We ran r2SCAN+U on Zn₃MnFe₈O₁₆ (P4̄m2, tetragonal) (absolute temperature 600 K) and found that its phononic part of the thermal conductivity for heat flow along the crystallographic a axis is 8.2 W/mK, its lattice thermal conductivity along the b axis is 8.2 W/mK and its κL along c is 8.2 W/mK.

We ran r²SCAN on black dioptase (CuSiO₃) (remark: without LO-TO splitting) and found that its highest Γ-point phonon frequency is 1055 cm-1.